First-principles data

SiO2(101) (α-cristobalite, single SiOH: 4.9 nm⁻²), C atom (in C6H21HfN3O4Ta; bonded to 3 H and N; one of 6 alike) of the adsorbed product of the step Ta-O-H* + Hf(NMe2)4 → Ta-O-Hf(NMe2)3* + HNMe2 (earlier: TaCl5 binds at O-H and loses Cl as HCl, then H2O replaces the grafted group's Cl with OH, releasing HCl (four times)), at a coverage of 0.61/nm² / PBEsol ΔSCF on r2SCAN+rVV10 geometries (remark: not checked against measurements; the product may have lower forms) / core-level C 1s binding-energy shift (relative to C bonded to 3 H and N in gaseous Hf(NMe2)4) -0.44 eV
Al3Sc (scandium trialuminide) (space group Pm-3m), isolated 1.89 nm thick (111) slab, 8 atomic layers thick, top surface covered by an ordered hydrogen overlayer at 3.5 atoms nm⁻² / DFT (r2SCAN) / height of H above the film's highest atom 0.85 Å / shortest distance from adsorbed H to Al 1.87 Å / shortest distance from adsorbed H to Sc 2.04 Å
gas-phase negative ion formation via e⁻ + ReO3Cl → ReO3⁻ + Cl / PBE0-D3(BJ)//ωB97X-D3(BJ) (remark: not checked against measurements) / thermochemical threshold energy at 0 K 0.84 eV
Σ61 (954)[-111] symmetric tilt grain boundary in fcc Rh / DFT (PBEsol) (remark: not checked against measurements) / work of separation 4.24 J/m²
gas-phase dissociation GeH(OMe)3⁻ → Ge(OMe)3⁻ + H / ωB97M-V//ωB97X-D3(BJ) (remark: not checked against measurements; the ion is at best metastable) / dissociation energy at 0 K 0.59 eV
Si(100)-(2×1) slab fully F-capped at the dimers, one F per dimer atom, etch step (*Ge)SiF3 + F(g) → *Ge• + SiF4(g) (F• breaking the last Si-Ge back bond, from the Si side; once the site has reacted with 2 F2; Ge in place of two of the site's Si neighbours), 1.18 nm^2 surface supercell / r2SCAN+rVV10 (remark: other bonds change too) / zero-point correction to the reaction energy (from the separated reactants to the separated products) 0.05 eV
isolated neutral Al–Bi atom pair, lowest electronic state found, unrestricted calculation / scalar-relativistic PBE0 (remark: unlike r2SCAN's) / net number of unpaired spins (0.25 Å apart) 0.00 / net number of unpaired spins (0.3 Å apart) 0.00 / net number of unpaired spins (0.35 Å apart) 0.00 / net number of unpaired spins (0.4 Å apart) 0.00
gaseous Bi(OMe)3 / PBE0-D3(BJ) / dipole moment 0.54 D / HOMO energy -7.61 eV / computed HOMO-LUMO gap 6.80 eV / zero-point energy 326.5 kJ/mol / standard entropy at 298 K 441 J/(mol K) / harmonic wavenumber of the strongest infrared band 1117 cm-1
amorphous indium gallium zinc oxide with an atomic ratio of In:Ga:Zn = 4:2:3, O atom (bonded to 2 In and 1 Ga; 1.74 Å from the defect) at an O vacancy holding two H (charge +2; as one H on metal and a hydroxyl; the missing O was bonded to 3 In; nearest metals In at 2.0 Å, In at 2.2 Å, In at 2.2 Å, Ga at 3.0 Å and Zn at 3.1 Å) / LAK on r2SCAN geometries (remark: such values missed their lab check; a learned potential made the glass) / quadrupole coupling C_Q of ¹⁷O 3.86 MHz
N on O's site in amorphous In-Ga-Zn oxide (In:Ga:Zn = 1:3:2), at an O site originally bonded to Ga at 1.84 Å, Zn at 1.88 Å, In at 2.22 Å, Fermi level at the conduction band minimum, against ½N2 and ½O2 / HISS (remark: a learned potential made the glass; not checked against measurements, and a related check on crystals missed; a single hole may be bound too weakly; one site in one model) / formation energy (charge 0) 4.60 eV
Ruddlesden-Popper-type Ca2ZrO4, -2% biaxially strained (001) film, orthorhombic Pbca, axes as in the undistorted Ruddlesden-Popper cell, a ≤ b / DFT (PBEsol) (remark: not checked against measurements) / lattice constant a 3.961 Å / lattice constant b 3.961 Å / lattice constant c 12.001 Å / volume per formula unit 94.16 Å³ / mean bond angle at the anions that join octahedra 145.0 degrees
amorphous HfO2 with 6.7 OH/nm², reaction O-H* + EtI → O-C2H5* + HI (EtI = iodoethane), 10 Pa gas pressure, 1.19 nm² cell / transition-state theory on ωB97M-V//r2SCAN+rVV10 (remark: r2SCAN+rVV10 missed its lab check on sticking probabilities; one patch of a glass that a learned potential made; the saddle may be that of another motion) / log10 of the net rate per site in s⁻¹, ignoring competing reactions (150 °C) -5.3 / log10 of the net rate per site in s⁻¹, ignoring competing reactions (250 °C) -4.3 / log10 of the net rate per site in s⁻¹, ignoring competing reactions (350 °C) -3.7 / log10 of the net rate per site in s⁻¹, ignoring competing reactions (450 °C) -3.1
atomic hydrogen on an amorphous Al2O3 surface with 7.2 OH groups per nm², surface coverage 0.90 /nm² / r2SCAN+rVV10 (remark: a self-trapped state could be lower; one small patch, and a learned potential made the glass; the surface is metastable, as it has a lower form; a bond of the surface opens) / nonlocal dispersion term of the adsorption energy -0.11 eV / zero-point energy change on adsorption 0.30 eV / highest harmonic wavenumber of the adsorbate 3348 cm-1
AlP (aluminum monophosphide) (space group F-43m), intrinsic SF on (111), image separation of 44 Å / TASK on r2SCAN geometries (remark: not checked against measurements) / computed band gap without the fault 2.480 eV
isolated neutral K–Zr atom pair, energetically most favorable electronic state identified / scalar-relativistic r2SCAN / highest occupied orbital energy (0.25 Å apart) -3.66 eV / highest occupied orbital energy (0.3 Å apart) -3.81 eV / highest occupied orbital energy (0.35 Å apart) -4.70 eV / highest occupied orbital energy (0.4 Å apart) -3.14 eV / highest occupied orbital energy (0.45 Å apart) -3.08 eV / highest occupied orbital energy (0.5 Å apart) -3.30 eV
AlHF2 adsorbed on Ru(0001) / r2SCAN+rVV10//rev-vdW-DF2 (remark: the same calculation in rev-vdW-DF2 missed its lab check) / adsorption energy (negative if bound) -2.88 eV / formation energy (against Al(s), HF(g) and H2(g)) -5.05 eV
InAs:Zn (F-43m, N_Zn = 2.8×10²⁰ cm⁻³, 1.56% of In sites), ordered doping with neutral centers, lattice parameters constrained to undoped r2SCAN+rVV10 values, excluding spin-orbit coupling / LAK on r2SCAN geometries (remark: the same calculation in HSE06 missed its lab check) / rise of the absorption edge 0.229 eV / optical effective mass of the holes 0.490 m_e / unscreened plasma energy 0.884 eV
amorphous indium gallium zinc oxide with an atomic ratio of In:Ga:Zn = 2:1:2, In atom (bonded to 6 O; 3.27 Å from the defect) at interstitial H (charge -1; as H on metal; nearest metals In at 1.8 Å, In at 2.0 Å, In at 3.0 Å, Ga at 3.0 Å and Zn at 3.2 Å) / LAK on r2SCAN geometries (remark: such values missed their lab check, which had only other elements; a learned potential made the glass; usually not the lowest form at this charge) / quadrupole coupling C_Q of ¹¹⁵In -154 MHz
hydrogenated amorphous silicon carbonitride (SiCN:H) with 39% H (modelled as Si36N22C28H54), one CO molecule, at one cell's bottleneck, in a ring of 13 Si, 10 C and 3 N atoms, centred 1.81 Å from the nearest atom of the undisturbed glass, closest contact O to H 2.27 Å / PBE0-D3(BJ) on r2SCAN+rVV10 geometries (remark: not checked against measurements; the glass is a bond-switching model; for the intact gas, which may also react with the glass) / barrier to permeation (highest point of the easiest path through the glass, relative to the free gas) 0.39 eV / barrier to diffusion (highest point of the easiest path through the glass, relative to the lowest site) 0.72 eV
adsorbed SiH2N(CH3)2 on the Si-terminated (011) surface of MnP-type RhSi (axis convention b < a < c) / rev-vdW-DF2 / net Bader charge on the adsorbate 0.10 e / work function change on adsorption (one adsorbate per 1.58 nm²) -0.71 eV / highest harmonic wavenumber of the adsorbate 3010 cm-1
Sc-substituted AlN in the zinc blende structure, with a Sc cation site fraction of 25%, zero stress, one Al36Sc12N48 special quasirandom structure (SQS) / HSE06 on r2SCAN+rVV10 geometries (remark: not checked against measurements) / energy relative to the wurtzite phase 103.7 meV per formula unit
ligand-transfer intermediate in the gas-phase reaction TiF4 + AlI3 → TiF3I + AlFI2, singlet, with both the reactant and the product bonds / PBE0-D3(BJ)//ωB97X-D3(BJ) (remark: not checked against measurements) / enthalpy at 298 K relative to the separated reactants -61.4 kJ/mol
B1 MgO with 2 substitutional Be on the Mg sublattice per 16-formula-unit supercell, one quasi-random cell, (001) film clamped to the lattice of TiN, space group P1, pseudocubic axes a ≤ b / DFT (PBEsol) (remark: the same calculation in r2SCAN+rVV10 missed its lab check; r2SCAN+rVV10 missed a lab check of how strain shifts anatase's soft mode) / soft-mode frequency along a 435 cm-1 / soft-mode frequency along b 384 cm-1 / soft-mode frequency along c 442 cm-1 / soft-mode share of the ionic permittivity along a 0.16 / soft-mode share of the ionic permittivity along b 0.29 / soft-mode share of the ionic permittivity along c 0.21
Co at the coincidence interface of Ru(0001) with TiN(001), substituting for Ru 1.2 Å from the interface plane, one solute atom per 1.01 nm², matched at 16:11 surface cells, rotated by 4.3°, TiN strained by 3.1% and -0.2% / DFT (r2SCAN) (remark: not checked against measurements; an idealized interface, with no sites tried inside the TiN) / segregation energy from a substitutional site in bulk Ru (negative if bound) -0.46 eV
bare tungsten(110), reaction Ru(tmm)(CO)3 → C7H5O3Ru* + H* (by C-H scission; Ru(tmm)(CO)3 = tricarbonyl(trimethylenemethane)ruthenium) at a full inhibitor layer of acetic acid (bound by AcOH → C2H3O2* + ½ H2; 7.4 per nm²), 10 Pa gas pressure, 1.48 nm² cell / transition-state theory on r2SCAN+rVV10 (remark: not checked against measurements; from a constrained structure, not a true saddle; the inhibitors move aside, over an unknown barrier; with estimated vibrations) / log10 of the prefactor of the reaction from the adsorbed state in s⁻¹ (250 °C) 10.3 / log10 of the rate constant of the reaction from the adsorbed state in s⁻¹ (250 °C) -36.4
gas-phase addition of SiH4 to WOF4 to form W(SiH3)(OH)F4 / transition-state theory with Eckart tunneling on PBE0-D3(BJ)//ωB97X-D3(BJ) (remark: not checked against measurements; may be far slower at low pressure) / log10 of the rate constant in cm³ molecule⁻¹ s⁻¹ (100 °C, high-pressure limit) -39.5 / log10 of the rate constant in cm³ molecule⁻¹ s⁻¹ (200 °C, high-pressure limit) -34.0 / log10 of the rate constant in cm³ molecule⁻¹ s⁻¹ (300 °C, high-pressure limit) -30.3 / log10 of the rate constant in cm³ molecule⁻¹ s⁻¹ (400 °C, high-pressure limit) -27.6
amorphous TiO2 with 4.1 OH/nm², reaction O-H* + MoO2(acac)2 → O-MoO(OH)(acac)2* (MoO2(acac)2 = bis(acetylacetonato)dioxomolybdenum), simulation cell cross-section 1.46 nm² / rev-vdW-DF2//r2SCAN+rVV10 (remark: r2SCAN+rVV10 missed its lab check on barriers; a higher saddle may lie on the way; a lower path may exist; one patch of a glass that a learned potential made) / transition-state energy (relative to the separated reactants) -0.31 eV
HfSn (space group P213), r2SCAN structure / PBEsol + Boltzmann transport with a constant relaxation time (remark: the same calculation in r2SCAN missed its lab check on Hall coefficients for a constant mean free path; the lattice has imaginary phonons at 295 K in one or more functionals) / ordinary weak-field Hall coefficient at 295 K (negative if electron-like) 1.68 ×10⁻¹⁰ m³/C
bulk SiGe (F-43m) in which In substitutes for 6.25% of the Ge (N_In = 1.5×10²¹ cm⁻³), atomically ordered alloy, neutral dopants on a regular lattice, r2SCAN cell of the dopant-free crystal, SOC off / LAK on r2SCAN geometries (remark: the same calculation in HSE06 missed its lab check; the mass is rough, as the band is strongly mixed) / optical effective mass of the holes 0.371 m_e / unscreened plasma energy 2.33 eV
m-phase ZrO2 (P21/c) containing aluminum at 12.5% and niobium at 12.5% of all cations, zero stress, one Zr24Al4Nb4O64 special quasirandom structure (SQS) / DFT (LDA) / mean static permittivity (at fixed strain) 20.5 / lowest principal static permittivity (at fixed strain) 16.9 / middle principal static permittivity (at fixed strain) 21.5 / highest principal static permittivity (at fixed strain) 23.2
reaction [Al(C6H5O7)(H2O)3](aq) ⇌ [Al(C6H5O7)(OH)(H2O)2]⁻(aq) + H⁺(aq), ligand, in any protonation state: citrate / r2SCAN-D4/SMD//B3LYP-D4 with 12 explicit outer waters (remark: the same calculation in ωB97M-V/SMD missed its lab check; the method's mean absolute error on like measurements is 2.6 log units) / pKa at 25 °C 5.1
aqueous [Sn(C2H8NO)(OH)(H2O)3]²⁺, roughly square pyramidal, singlet, ligand bound by 1 alcohol OH, protonated at amine N and coordinated alcohol O; ligand, in any protonation state: ethanolamine / ωB97M-V/SMD//B3LYP-D4 with no outer waters / Wiberg bond order from Sn to the ligand's alcohol OH 0.26 / Wiberg bond order from Sn to hydroxide 0.61 / lowest Wiberg bond order from Sn to water 0.11 / highest Wiberg bond order from Sn to water 0.28